Computed values

LDA run on MgGa2SnO6 (P-3m1, trigonal), neutral vacant Sn site, 40-atom cell, from the pure elements (remark: doubtful: it includes the strain energy of another functional's geometry) finished: E_form = 10.4 eV
GGA-PBEsol run on Pt2Cu3 (C2/m, monoclinic), neutral vacant Cu site (site 1 of 2), 30-atom cell, Pt-rich finished: E_form = 1.3 eV
GGA-PBEsol run on TiWCo4 (P-6m2), neutral Co vacancy (site 2 of 3), 36-atom cell, from the pure elements finished: E_form = 2.0 eV
SevenNet-l3i5 (machine-learned potential) run on PbSn2S2Se (P21), neutral Pb-on-Se antisite, 24-atom cell, from the pure elements finished: E_form = 2.3 eV
r²SCAN run on Al6As5Sb (C222, orthorhombic), neutral vacant Al site (next to 4 As), 24-atom cell, from the pure elements finished: E_form = 4.2 eV
PET-OMat-S (machine-learned potential) run on Mg2CoZn3 (R-3m, rhombohedral), neutral Mg on the Zn site, 24-atom cell, from the pure elements finished: E_form = 0.6 eV
r²SCAN run on Ti2TaFe (P4/mmm), neutral Ta-on-Fe antisite, 32-atom cell, from the pure elements finished: E_form = 1.8 eV
GGA-PBEsol run on Cd6SSe5 (P31m), neutral S-on-Se antisite (site 1 of 2), 36-atom cell, from the pure elements finished: E_form = -0.1 eV
HSE run on RaCdSbF (P4/nmm, tetragonal), neutral Sb on the Cd site, 32-atom cell, from the pure elements (remark: doubtful: it includes the strain energy of another functional's geometry) finished: E_form = 2.2 eV
BEEF-vdW run on Mg3RuRh2Sn3 (P-62m, hexagonal), neutral interstitial Mg, 27-atom cell, from the pure elements (remark: doubtful: it includes the strain energy of another functional's geometry) finished: E_form = 2.1 eV
SevenNet-0+D3(BJ) (machine-learned potential) run on Hf2Zr2TiS10 (Cm, monoclinic), neutral Hf on the Zr site (site 2 of 2), 30-atom cell, from the pure elements finished: E_form = -0.3 eV
PET-OMat-S (machine-learned potential) run on Zr2CuAs4 (P-4m2), neutral Zr-on-Cu antisite, 28-atom cell, from the pure elements finished: E_form = 0.6 eV
MACE-MPA-0 (machine-learned potential) run on Co2PtNi (I4/mmm, tetragonal), neutral vacant Pt site, 36-atom cell, from the pure elements finished: E_form = 2.4 eV
r²SCAN run on BeZn2Se2Te (P3m1, trigonal), neutral vacant Zn site (next to 4 Se), 24-atom cell, from the pure elements finished: E_form = 3.3 eV
r2SCAN+D3(BJ) run on H2Cu3O2F4 (P21/c), neutral O vacancy, 44-atom cell, from the pure elements (remark: not the ground state; doubtful: it includes the strain energy of another functional's geometry) finished: E_form = 3.8 eV
SevenNet-0 (machine-learned potential) run on Bi2InSe4I (C2/m, monoclinic), neutral interstitial I, 24-atom cell, from the pure elements finished: E_form = 0.7 eV